cubic Dy2O3, Ir on Dy's site, on the 8a site with 6 O neighbours at a mean 2.28 Å; DFT (r2SCAN) (remark: this charge state isn't settled); r_min(Ir–O), charge state q = +3: 1.97 Å; displacement of Ir from the lattice site in charge state +3: 0.00 Å; r_min(Ir–O), charge state q = +1: 2.07 Å; displacement of Ir from the lattice site in charge state +1: 0.00 Å; r_min(Ir–O), charge state q = -3: 2.01 Å; displacement of Ir from the lattice site in charge state -3: 1.30 Å
hexagonal La2O3 (space group P-3m1), Ir on La's site; DD-RSH-CAM (remark: this charge state isn't settled); r_min(Ir–O), charge state q = +2: 1.90 Å; displacement of Ir from the lattice site in charge state +2: 0.27 Å; r_min(Ir–O), charge state q = +1: 1.87 Å; displacement of Ir from the lattice site in charge state +1: 1.00 Å; r_min(Ir–O), charge state q = 0: 1.88 Å; displacement of Ir from the lattice site in charge state 0: 1.09 Å